Simulation summary

compound & space group & lab value & theory & remark & E_form [eV/atom] \\
\hline
TaRuNiSi3 & R3m & - & LAK & doubtful: it includes the strain energy of another functional's geometry & -0.26 \\
trigonal MgBi₂O₆ & P3̄1m & - & PBEsol+D3(BJ) & doubtful: it includes the strain energy of another functional's geometry & -1.29 \\
tetragonal Ti₈Ir₃Ag & P4/mmm & - & DFT-HSE06 & doubtful: it includes the strain energy of another functional's geometry & -0.65 \\
tetragonal Ba₂GaAgO₄ & P4/mmm & - & DFT-r2SCAN & - & -2.18 \\
hexagonal PdPt₂CoGe₂ & P6̄m2 & - & DFT-r2SCAN & - & -0.12 \\
alpha-NbO₂ & - & formation enthalpy = -796.2 kJ/mol (298 K) & DFT-r2SCAN & - & -2.79 \\
rhombohedral Rh₃Cu₂ & R3̄m & - & PET-OMAD-S (machine-learned potential) & - & 0.03 \\
rhombohedral Ir₄As₄Te₃Se & R3 & - & DFT-r2SCAN & - & -0.53 \\
rhombohedral Hf₃Fe₄Al & R3̄m & - & RPA@r²SCAN & - & -0.28 \\
Ag8Cu & P-3m1 & - & SevenNet-l3i5 (machine-learned potential) & - & 0.03 \\
ReMo3SSe7 & Pm & - & vdW-DF2 & - & -0.48 \\
orthorhombic CaPb₂Hf₃O₉ & Cmmm & - & BEEF-vdW & - & -2.86 \\